{"compound": "CH2CCHNH on θ-CuAl2(101), Al/Cu termination", "method": "rev-vdW-DF2", "N-H bond length within the adsorbate [Å]": 1.02}